First-principles data

| formula | space group | case | functional | remark | substitutional energy [eV] |
|---|---|---|---|---|---|
| CuInTe2 | I-42d | Pb substituting for Cu, 1 in 8 | DFT (PBEsol) | doubtful | 0.92 |
| Mg5PdZn2 | Fmmm | Cu substituting for Pd, 1 in 4 | DFT (r2SCAN) | - | 1.48 |
| SnTiS2Se2 | Imm2 | Sb_Ti, sublattice concentration 1/6 | MACE-MPA-0 (machine-learned potential) | - | 3.09 |
| AgZn2GaSe4 | Pm | Pb substituting for Ga, 1 in 4 | MACE-MPA-0+D3(BJ) (machine-learned potential) | - | 0.91 |
| Zn3Mg5O8 | P2/m | Sb_Mg (site 2 of 3), sublattice concentration 1/10 | DFT (PBEsol) | - | 7.43 |
| GaRhMg | P31m | Sn_Mg, sublattice concentration 1/9 | vdW-DF | doubtful: it includes the strain energy of another functional's geometry | 0.79 |
| TaSrNO2 | I4cm | C_N, sublattice concentration 1/8 | r²SCAN+D3(BJ)-ATM | - | 4.40 |
| fergusonite NbYO4 | C2/c | Cd_Nb, sublattice concentration 1/4 | BLYP | doubtful: it includes the strain energy of another functional's geometry | 10.93 |
| Nb4Ba3KO12 | P4/mmm | Cl_O (site 3 of 3), sublattice concentration 1/24 | DFT (PBEsol) | - | 4.31 |
| AlGa5AsSb5 | P3m1 | Ge_Ga (site 2 of 5), sublattice concentration 1/15 | SevenNet-0 (machine-learned potential) | - | 0.57 |
| SnNi2Sb | Pmmn | Cd_Sb, sublattice concentration 1/8 | DFT (r2SCAN) | - | 0.73 |
| Al3Ga4As7 | P1 | Sn_Al (site 2 of 2), sublattice concentration 1/6 | DFT (PBEsol) | doubtful | 1.53 |
| filled skutterudite Ru4YP12 | - | Cl_P, sublattice concentration 1/24 | DFT (PBEsol) | - | 0.67 |
| L12-ordered CuAu3 | - | Sb_Au, sublattice concentration 1/24 | mBEEF | doubtful: it includes the strain energy of another functional's geometry | 0.47 |
| rhombohedral graphite (C) | R-3m | Cl substituting for C, 1 in 64 | DFT (LDA) | doubtful: it includes the strain energy of another functional's geometry | 7.55 |
| GaAl4As3Sb2 | I-4m2 | Sn substituting for Al (site 1 of 2), 1 in 20 | r²SCAN+D3(BJ) | doubtful: it includes the strain energy of another functional's geometry | 1.51 |